First-principles data

DFT-LDA run on Ca4SeTe3 (Cmmm) finished: calculated band gap = 1.35 eV
B3PW91 run on rhombohedral perovskite KNbO3, +2% isotropic strain within the (10-10) plane finished: calculated band gap = 3.72 eV
GGA-PBEsol run on Cs6AgAuS2 (P-6m2, hexagonal) finished: calculated band gap = 1.72 eV
WC run on LiNbO3-type ZnTiO3 (R3c, rhombohedral) finished: calculated band gap = 2.95 eV [observed: ZnTiO3 (R-3): band gap = 3.06 eV]
BEEF-vdW run on InTaO4 (Cmc2_1, orthorhombic) finished: calculated band gap = 2.45 eV
r²SCAN run on Pb3Cd5S8 (P3m1, trigonal) finished: calculated band gap = 1.48 eV
optB88-vdW run on U2Ta (P6/mmm) finished: calculated band gap = 0.00 eV
DFT-LDA run on ZrNbP2 (P-6m2, hexagonal), under 5 GPa finished: calculated band gap = 0.00 eV